First-principles data

LuFeC2 [P4/nmm] | DFT-PBEsol | heat of formation -0.31 eV per atom